Calculated properties

| crystal | space group | case | functional | remark | defect formation energy [eV] |
|---|---|---|---|---|---|
| monoclinic In₈N₃P₂As₃ | Pm | neutral N-site vacancy (site 2 of 3), 32-atom supercell, elemental reference states | HSE06 | doubtful: it includes the strain energy of another functional's geometry | 0.11 |
| triclinic AlSeO₄F | P1̄ | neutral Al-site vacancy (site 1 of 2), 28-atom supercell, elemental reference states | r2SCAN | - | 15.39 |
| tetragonal ordered Hf₀.₅Ti₁.₅CN | P4/mmm | neutral Ti-site vacancy (next to 2 C and 4 N), 32-atom supercell, elemental reference states | r2SCAN | - | 4.80 |
| hexagonal YRuGa | P6̄m2 | neutral Ga-on-Y antisite, 36-atom supercell, elemental reference states | MACE-MPA-0 (machine-learned potential) | - | 1.14 |
| GaAl5P3Sb3 | Pmm2 | neutral Al vacancy (next to 4 P), 24-atom cell, from the pure elements | MACE-MPA-0 (machine-learned potential) | - | 3.20 |
| trigonal RbNaIrF₆ | P312 | neutral H in an interstitial position, 27-atom supercell, elemental reference states | PET-OMat-S (machine-learned potential) | - | -0.22 |
| tetragonal Rb₂ZrBr₆ | I4/m | neutral Ar in an interstitial position, 36-atom supercell, elemental reference states | SevenNet-0 (machine-learned potential) | - | 0.21 |
| GeTe | - | neutral Te-site vacancy in a sheet, supercell size: 36 atoms, chemical potential limit: Ge-rich | PBEsol | - | 1.72 |